Simulation summary

substitutional S on Ni sites at the (111) twin boundary of MnP-type NiSi, one impurity atom per 1.14 nm²; RPBE (remark: not checked against measurements); segregation energy from a substitutional site in bulk NiSi (negative if bound) (most stable site) -1.45 eV